DFT results

BeAl<sub>2</sub>Po<sub>4</sub> (space group I-4, tetragonal)
functional: r2SCAN+rVV10
principal EFG component V<sub>zz</sub> at the Be site: 0.00 ×10²¹ V/m²
principal EFG component V<sub>zz</sub> at the Po site: -50.9 ×10²¹ V/m²
η of the EFG at Po: 0.36

Sc<sub>2</sub>Fe<sub>3</sub>Co (space group P6<sub>3</sub>/mmc, hexagonal)
functional: DFT (r2SCAN)
principal EFG component V<sub>zz</sub> at the Co site: -5.93 ×10²¹ V/m²
η of the EFG at Co: 0.00
absolute value of the nuclear quadrupole coupling constant of cobalt: 60.2 MHz
highest ν<sub>NQR</sub>(Co): 12.9 MHz